crystal, symmetry, case, theory, result
Ga4SbAs3, P-43m, cell parameters taken from In4SbAs3, PBEsol, mean distance to the closest neighbouring atom 2.673 angstrom; average Ga-site bond length (4 nearest neighbors) 2.686 angstrom
thallium bismuth diselenide, R-3m, "+2% equibiaxial strain in (0001), other strain components zero", PBEsol, mean distance to the closest neighbouring atom 3.041 angstrom; minimum distance from Se to its nearest neighbors 2.976 angstrom; longest Se bond length in the first coordination shell 3.234 angstrom
TaBiBa2O6, Fm-3m, cell parameters taken from Pb2BiTaO6, LDA, mean distance to the closest neighbouring atom 2.185 angstrom; average Ba-site bond length (12 nearest neighbors) 2.979 angstrom
rhombohedral barium metatitanate, -, "+2.4% equibiaxial strain in (0001), other strain components zero", PBE, mean distance to the closest neighbouring atom 2.053 angstrom; minimum distance from Ba to its nearest neighbors 2.798 angstrom; longest Ba bond length in the first coordination shell 3.008 angstrom